DFT results

At the r2SCAN+rVV10 level, a surface Si atom (bonded to 4 Ni and Si, and to In of the adsorbate; level with the adsorbate-free surface's top heavy atom) beside intact adsorbed InCl3 on bare NiSi (010) substrate (Pnma axes, b < a, c) (surface concentration Γ = 0.89 nm⁻²) (remark: the thin slab distorts; the surface is metastable, as it has a lower form; partly dissociated, with a bond stretched by over 18%; at best metastable, as a reacted form is lower) shows a distance from Si to its nearest bonded Ni neighbour of 2.23 angstrom, a largest bonded Si–Ni distance of 2.40 angstrom, a Si-Si bond distance of 2.45 angstrom and a Si–In bond length to the adsorbate of 2.65 angstrom.